DFT results

A free-standing 1.15 nm thick (111) film of Nb in Im-3m (12 atomic layers, 300 K, current along [1-21]) was studied in DFT-r2SCAN (remark: not checked against measurements; magnetic here, unlike the bulk, perhaps spuriously; functionals differ widely on its moments), where its ballistic Landauer conductance per width equals 5.11 G₀/nm, its G$_{ballistic}$/A equals 0.344 ×10¹⁵ S/m², its per-area ballistic conductance ratio (G/A)/(G/A)_bulk equals 0.185, its CRTA conductivity divided by the bulk value at identical τ equals 0.0592 and its ballistic conductance fraction max(G↑, G↓)/(G↑ + G↓) equals 50 %.
A free-standing 3.1 nm thick (111) film of Cu in Fm-3m (15 atomic layers, with 9 H atoms/nm² adsorbed in an ordered layer on the top face, 300 K, current along [1-21]) was studied in RPBE on rescaled r2SCAN geometries (remark: not checked against measurements), where its ballistic Landauer conductance per width equals 35.5 G₀/nm, its G$_{ballistic}$/A equals 0.864 ×10¹⁵ S/m², its per-area ballistic conductance ratio (G/A)/(G/A)_bulk equals 0.806, its CRTA conductivity divided by the bulk value at identical τ equals 0.607 and its ballistic conductance ratio G/G$_{clean}$ (same crystallographic direction) equals 0.839.
An isolated 0.68 nm thick (110) slab of MoSi$_{2}$ in I4/mmm, no. 139 (d = 3 ML, current parallel to [1$\bar{1}$0], T = 300 K) was studied in PBEsol + non-self-consistent spin-orbit coupling on rescaled r2SCAN geometries (remark: not checked against measurements), where its ballistic-limit G/W (chemical potential shift Δμ = -0.2 eV) equals 5.64 G₀/nm, its ballistic-limit G/W (chemical potential shift Δμ = -0.1 eV) equals 5.06 G₀/nm, its ballistic-limit G/W (chemical potential shift Δμ = +0.1 eV) equals 5.41 G₀/nm and its ballistic-limit G/W (chemical potential shift Δμ = +0.2 eV) equals 4.68 G₀/nm.
An isolated 1.09 nm thick (110) slab of Ir in Fm$\bar{3}$m, no. 225 (8 atomic planes, ordered array of 9.5 N adatoms per nm² on the upper surface, at 300 K, current flow in the [1$\bar{1}$0] direction) was studied in DFT-r2SCAN (remark: not checked against measurements; the adsorbed layer is unstable against desorbing as molecules), where its ballistic Landauer conductance per width equals 20.3 G₀/nm, its G$_{ballistic}$/A equals 1.45 ×10¹⁵ S/m², its per-area ballistic conductance ratio (G/A)/(G/A)_bulk equals 0.721 and its CRTA conductivity divided by the bulk value at identical τ equals 0.478.
An isolated 1.68 nm thick (10$\bar{1}$0) slab of MoP in P$\bar{6}$m2, no. 187 (P-terminated upper face, dissimilar lower face, 12 atomic layers, I ∥ [1$\bar{2}$10] at 300 K) was studied in DFT-r2SCAN (remark: not checked against measurements), where its ballistic Landauer conductance per width equals 11.2 G₀/nm, its G$_{ballistic}$/A equals 0.518 ×10¹⁵ S/m², its per-area ballistic conductance ratio (G/A)/(G/A)_bulk equals 0.863 and its CRTA conductivity divided by the bulk value at identical τ equals 0.622.
An isolated 0.38 nm thick (110) slab of CoSi$_{2}$ in Fm$\bar{3}$m, no. 225 (d = 2 ML, current parallel to [1$\bar{1}$0], T = 300 K) was studied in RPBE on rescaled r2SCAN geometries (remark: not checked against measurements), where its ballistic Landauer conductance per width equals 3.98 G₀/nm, its G$_{ballistic}$/A equals 0.810 ×10¹⁵ S/m², its per-area ballistic conductance ratio (G/A)/(G/A)_bulk equals 1.03 and its CRTA conductivity divided by the bulk value at identical τ equals 0.669.
Within DFT-r2SCAN, an isolated 0.76 nm thick (100) slab of Rh in Fm$\bar{3}$m, no. 225 (4 atomic planes, ordered array of 6.9 F adatoms per nm² on the upper surface, at 300 K, current flow in the [001] direction) (remark: not checked against measurements; magnetic here, unlike the bulk, perhaps spuriously; functionals differ widely on its moments) is found to have a ballistic-limit G/W (chemical potential shift Δμ = -0.2 eV) of 16.7 G₀/nm, a ballistic-limit G/W (chemical potential shift Δμ = -0.1 eV) of 15.5 G₀/nm, a ballistic-limit G/W (chemical potential shift Δμ = +0.1 eV) of 13.7 G₀/nm and a ballistic-limit G/W (chemical potential shift Δμ = +0.2 eV) of 13.1 G₀/nm.
An isolated 0.69 nm thick (110) slab of Pt in Fm$\bar{3}$m, no. 225 (d = 5 ML, current parallel to [1$\bar{1}$0], T = 300 K) was studied in DFT-PBEsol (remark: not checked against measurements), where its ballistic-limit G/W (chemical potential shift Δμ = -0.2 eV) equals 15.2 G₀/nm, its ballistic-limit G/W (chemical potential shift Δμ = -0.1 eV) equals 16.3 G₀/nm, its ballistic-limit G/W (chemical potential shift Δμ = +0.1 eV) equals 16.8 G₀/nm and its ballistic-limit G/W (chemical potential shift Δμ = +0.2 eV) equals 15.9 G₀/nm.
An isolated 0.75 nm thick (101) slab of Al$_{2}$Cu in I4/mcm, no. 140 (12 atomic planes, both sides ending in Al 0.34 Å above the adjacent Cu plane as cut, ordered H overlayer adsorbed on the upper side at 4.3 atoms nm⁻², current in the [1$\bar{1}$$\bar{1}$] direction at 300 K) was studied in PBEsol on rescaled r2SCAN geometries (remark: not checked against measurements), where its ballistic-limit G/W (chemical potential shift Δμ = -0.2 eV) equals 5.03 G₀/nm, its ballistic-limit G/W (chemical potential shift Δμ = -0.1 eV) equals 4.77 G₀/nm, its ballistic-limit G/W (chemical potential shift Δμ = +0.1 eV) equals 4.94 G₀/nm and its ballistic-limit G/W (chemical potential shift Δμ = +0.2 eV) equals 4.51 G₀/nm.
A free-standing 1.21 nm thick (100) film of TaAs in I41md (7 atomic layers, 300 K, current along [001]) was studied in PBEsol on rescaled r2SCAN geometries (remark: not checked against measurements; functionals differ widely on its moments), where its ballistic Landauer conductance per width equals 1.98 G₀/nm, its G$_{ballistic}$/A equals 0.128 ×10¹⁵ S/m², its per-area ballistic conductance ratio (G/A)/(G/A)_bulk equals 6.71 and its CRTA conductivity divided by the bulk value at identical τ equals 3.94.
Within RPBE on rescaled r2SCAN geometries, a free-standing 1.84 nm thick (100) film of Al3Sc in Pm-3m (9 atomic layers, both faces Al-terminated, 300 K, current along [011]) (remark: not checked against measurements) is found to have a ballistic Landauer conductance per width of 11.4 G₀/nm, a G$_{ballistic}$/A of 0.475 ×10¹⁵ S/m², a per-area ballistic conductance ratio (G/A)/(G/A)_bulk of 0.846 and a CRTA conductivity divided by the bulk value at identical τ of 0.871.
A free-standing 1.82 nm thick (100) film of Ta in Im-3m (11 atomic layers, 300 K, current along [011]) was studied in PBEsol + non-self-consistent spin-orbit coupling on rescaled r2SCAN geometries (remark: not checked against measurements), where its ballistic-limit G/W (chemical potential shift Δμ = -0.2 eV) equals 31.2 G₀/nm, its ballistic-limit G/W (chemical potential shift Δμ = -0.1 eV) equals 31.0 G₀/nm, its ballistic-limit G/W (chemical potential shift Δμ = +0.1 eV) equals 22.9 G₀/nm and its ballistic-limit G/W (chemical potential shift Δμ = +0.2 eV) equals 21.2 G₀/nm.
Within PBEsol on rescaled r2SCAN geometries, an isolated 0.62 nm thick (111) slab of NiSi$_{2}$ in Fm$\bar{3}$m, no. 225 (6 atomic planes, both sides ending in Si 0.78 Å above the adjacent Ni plane as cut, ordered H overlayer adsorbed on the upper side at 8 atoms nm⁻², current in the [1$\bar{2}$1] direction at 300 K) (remark: not checked against measurements) is found to have a ballistic Landauer conductance per width of 4.98 G₀/nm, a G$_{ballistic}$/A of 0.620 ×10¹⁵ S/m², a per-area ballistic conductance ratio (G/A)/(G/A)_bulk of 1.02, a CRTA conductivity divided by the bulk value at identical τ of 0.793 and a majority-spin fraction of the ballistic conductance of 41 %.
An isolated 1.18 nm thick (001) slab of AsNb in I4$_{1}$md, no. 109 (non-symmetric slab, 8 layers of atoms, niobium-terminated upper face decorated with ordered hydrogen adatoms (8.3 nm⁻²), at 300 K, current parallel to the more resistive <100> axis in the film plane) was studied in PBEsol on rescaled r2SCAN geometries (remark: not checked against measurements; functionals differ widely on its moments), where its ballistic Landauer conductance per width equals 4.89 G₀/nm, its G$_{ballistic}$/A equals 0.324 ×10¹⁵ S/m², its per-area ballistic conductance ratio (G/A)/(G/A)_bulk equals 5.97, its CRTA conductivity divided by the bulk value at identical τ equals 3.20 and its ballistic conductance ratio G/G$_{clean}$ (same crystallographic direction) equals 0.887.
An isolated 1.14 nm thick (110) slab of Si$_{2}$W in I4/mmm, no. 139 (d = 5 ML, current parallel to [1$\bar{1}$0], T = 300 K) was studied in PBEsol on rescaled r2SCAN geometries (remark: not checked against measurements), where its ballistic Landauer conductance per width equals 6.94 G₀/nm, its G$_{ballistic}$/A equals 0.474 ×10¹⁵ S/m², its per-area ballistic conductance ratio (G/A)/(G/A)_bulk equals 3.45 and its CRTA conductivity divided by the bulk value at identical τ equals 1.95.
Within RPBE on rescaled r2SCAN geometries, an isolated 0.64 nm thick (110) slab of AlIr in Pm$\bar{3}$m, no. 221 (3 atomic planes, ordered array of 7.9 O adatoms per nm² on the upper surface, at 300 K, current flow in the [1$\bar{1}$0] direction) (remark: not checked against measurements) is found to have a ballistic Landauer conductance per width of 3.86 G₀/nm, a G$_{ballistic}$/A of 0.465 ×10¹⁵ S/m², a per-area ballistic conductance ratio (G/A)/(G/A)_bulk of 1.45, a CRTA conductivity divided by the bulk value at identical τ of 0.600 and a ballistic conductance ratio G/G$_{clean}$ (same crystallographic direction) of 0.543.
Within DFT-PBEsol, an isolated 0.8 nm thick (110) slab of AlCo in Pm$\bar{3}$m, no. 221 (4 atomic planes, ordered array of 8.9 H adatoms per nm² on the upper surface, at 300 K, current flow in the [1$\bar{1}$0] direction) (remark: not checked against measurements) is found to have a ballistic-limit G/W (chemical potential shift Δμ = -0.2 eV) of 6.54 G₀/nm, a ballistic-limit G/W (chemical potential shift Δμ = -0.1 eV) of 5.77 G₀/nm, a ballistic-limit G/W (chemical potential shift Δμ = +0.1 eV) of 4.91 G₀/nm and a ballistic-limit G/W (chemical potential shift Δμ = +0.2 eV) of 4.88 G₀/nm.
Within PBEsol on rescaled r2SCAN geometries, a free-standing 0.72 nm thick (0001) film of TaN in P-6m2 (5 atomic layers, both faces Ta-terminated, with 6.7 O atoms/nm² adsorbed in an ordered layer on the top face, 300 K, current along [1-100]) (remark: not checked against measurements; a slightly lower magnetic state may exist) is found to have a ballistic Landauer conductance per width of 7.35 G₀/nm, a G$_{ballistic}$/A of 0.793 ×10¹⁵ S/m², a per-area ballistic conductance ratio (G/A)/(G/A)_bulk of 17.1 and a CRTA conductivity divided by the bulk value at identical τ of 15.9.
Within PBEsol + non-self-consistent spin-orbit coupling on rescaled r2SCAN geometries, an isolated 1.48 nm thick (110) slab of AlRu in Pm$\bar{3}$m, no. 221 (d = 7 ML, current parallel to [1$\bar{1}$0], T = 300 K) (remark: not checked against measurements; functionals differ widely on its moments) is found to have a ballistic Landauer conductance per width of 15.6 G₀/nm, a G$_{ballistic}$/A of 0.821 ×10¹⁵ S/m², a per-area ballistic conductance ratio (G/A)/(G/A)_bulk of 0.615 and a CRTA conductivity divided by the bulk value at identical τ of 0.501.
An isolated 0.46 nm thick (111) slab of Mo$_{3}$Si in Pm$\bar{3}$n, no. 223 (7 atomic planes, both outermost planes Si, [10$\bar{1}$] transport at 300 K) was studied in RPBE on rescaled r2SCAN geometries (remark: not checked against measurements), where its ballistic Landauer conductance per width equals 1.78 G₀/nm, its G$_{ballistic}$/A equals 0.299 ×10¹⁵ S/m², its per-area ballistic conductance ratio (G/A)/(G/A)_bulk equals 0.392 and its CRTA conductivity divided by the bulk value at identical τ equals 0.101.
An isolated 0.67 nm thick (110) slab of Mo in Im$\bar{3}$m, no. 229 (3 atomic planes, ordered array of 7.1 H adatoms per nm² on the upper surface, at 300 K, current flow in the [001] direction) was studied in PBEsol on rescaled r2SCAN geometries (remark: not checked against measurements), where its ballistic-limit G/W (chemical potential shift Δμ = -0.2 eV) equals 10.8 G₀/nm, its ballistic-limit G/W (chemical potential shift Δμ = -0.1 eV) equals 10.6 G₀/nm, its ballistic-limit G/W (chemical potential shift Δμ = +0.1 eV) equals 11.7 G₀/nm and its ballistic-limit G/W (chemical potential shift Δμ = +0.2 eV) equals 12.2 G₀/nm.
Within DFT-r2SCAN, a free-standing 0.81 nm thick (110) film of NiAl in Pm-3m (4 atomic layers, 300 K, current along [1-10]) (remark: not checked against measurements) is found to have a ballistic Landauer conductance per width of 11.0 G₀/nm, a G$_{ballistic}$/A of 1.05 ×10¹⁵ S/m², a per-area ballistic conductance ratio (G/A)/(G/A)_bulk of 1.02 and a CRTA conductivity divided by the bulk value at identical τ of 0.889.
An isolated 0.46 nm thick (111) slab of W in Im$\bar{3}$m, no. 229 (d = 5 ML, current parallel to [1$\bar{2}$1], T = 300 K) was studied in RPBE on rescaled r2SCAN geometries (remark: not checked against measurements; very sensitive to the Fermi level), where its ballistic-limit G/W (chemical potential shift Δμ = -0.2 eV) equals 4.18 G₀/nm, its ballistic-limit G/W (chemical potential shift Δμ = -0.1 eV) equals 3.94 G₀/nm, its ballistic-limit G/W (chemical potential shift Δμ = +0.1 eV) equals 1.40 G₀/nm and its ballistic-limit G/W (chemical potential shift Δμ = +0.2 eV) equals 2.39 G₀/nm.
Within PBEsol on rescaled r2SCAN geometries, an isolated 1.67 nm thick (001) slab of NiSi in Pnma, no. 62 (slab of 24 atomic planes cleaved to leave Si 0.59 Å above the underlying Ni plane on each face, conduction along [010] at 300 K) (remark: not checked against measurements; a slightly lower magnetic state may exist) is found to have a ballistic Landauer conductance per width of 11.5 G₀/nm, a G$_{ballistic}$/A of 0.535 ×10¹⁵ S/m², a per-area ballistic conductance ratio (G/A)/(G/A)_bulk of 0.927 and a CRTA conductivity divided by the bulk value at identical τ of 0.776.
A free-standing 0.44 nm thick (112) film of NbP in I41md (4 atomic layers, unlike faces with the top one Nb-terminated, 300 K, current along [1-10]) was studied in PBEsol + non-self-consistent spin-orbit coupling on rescaled r2SCAN geometries (remark: not checked against measurements; very sensitive to the Fermi level), where its ballistic Landauer conductance per width equals 0.386 G₀/nm, its G$_{ballistic}$/A equals 0.0690 ×10¹⁵ S/m², its per-area ballistic conductance ratio (G/A)/(G/A)_bulk equals 1.07 and its CRTA conductivity divided by the bulk value at identical τ equals 0.465.
Within PBEsol on rescaled r2SCAN geometries, an isolated 1.17 nm thick (10$\bar{1}$0) slab of Ru in P6$_{3}$/mmc, no. 194 (10-layer slab, Ru-terminated on both sides with an as-cut outer interlayer spacing of 0.78 Å, ordered N adlayer on the top surface at 8.7 atoms/nm², transport along [0001] at 300 K) (remark: not checked against measurements; functionals differ widely on its moments) is found to have a ballistic Landauer conductance per width of 13.6 G₀/nm, a G$_{ballistic}$/A of 0.902 ×10¹⁵ S/m², a per-area ballistic conductance ratio (G/A)/(G/A)_bulk of 0.533, a CRTA conductivity divided by the bulk value at identical τ of 0.258, a majority-spin fraction of the ballistic conductance of 53 % and a ballistic conductance ratio G/G$_{clean}$ (same crystallographic direction) of 0.789.
An isolated 0.88 nm thick (0001) slab of NbSi$_{2}$ in P6$_{2}$22, no. 180 (d = 4 ML, current parallel to [10$\bar{1}$0], T = 300 K) was studied in RPBE on rescaled r2SCAN geometries (remark: not checked against measurements), where its ballistic-limit G/W (chemical potential shift Δμ = -0.2 eV) equals 6.10 G₀/nm, its ballistic-limit G/W (chemical potential shift Δμ = -0.1 eV) equals 6.70 G₀/nm, its ballistic-limit G/W (chemical potential shift Δμ = +0.1 eV) equals 6.91 G₀/nm and its ballistic-limit G/W (chemical potential shift Δμ = +0.2 eV) equals 5.58 G₀/nm.
Within PBEsol on rescaled r2SCAN geometries, an isolated 1.9 nm thick (111) slab of Ag in Fm$\bar{3}$m, no. 225 (d = 8 ML, current parallel to [10$\bar{1}$], T = 300 K) (remark: not checked against measurements) is found to have a ballistic Landauer conductance per width of 22.4 G₀/nm, a G$_{ballistic}$/A of 0.926 ×10¹⁵ S/m², a per-area ballistic conductance ratio (G/A)/(G/A)_bulk of 1.00 and a CRTA conductivity divided by the bulk value at identical τ of 0.947.
Within PBEsol on rescaled r2SCAN geometries, an isolated 1.08 nm thick (0001) slab of Os in P6$_{3}$/mmc, no. 194 (d = 5 ML, current parallel to [11$\bar{2}$0], T = 300 K) (remark: not checked against measurements) is found to have a ballistic Landauer conductance per width of 22.2 G₀/nm, a G$_{ballistic}$/A of 1.60 ×10¹⁵ S/m², a per-area ballistic conductance ratio (G/A)/(G/A)_bulk of 1.34 and a CRTA conductivity divided by the bulk value at identical τ of 1.08.